Computed values

We ran DFT (PBEsol) on AcLa7 (Fm-3m) and found that its density of states within about 0.4 eV of the Fermi level is 1.571 states/eV per atom, its shear modulus (Hill average) is 21.59 GPa, its Young's modulus (Hill average) is 51.58 GPa, its elastic constant C11 is 47.48 GPa, its elastic constant C12 is 18.49 GPa and its elastic constant C44 is 28.20 GPa.